Calculated properties

r²SCAN predicts that the tetragonal TaCu₂Zn₃(110) surface in P4/mmm (thickness t = 4.0 Å) has a work function of 4.36 eV.

rev-vdW-DF2 predicts that a (112̄0)-oriented film of TiSe (~8 Å thick, outermost Se replaced by Te) has a work function of 4.16 eV.